First-principles data

Calculations on NbNi$_4$Zn [F$\bar{4}$3m] with r²SCAN yield a shear modulus G of 92 GPa and an elastic modulus of 241 GPa.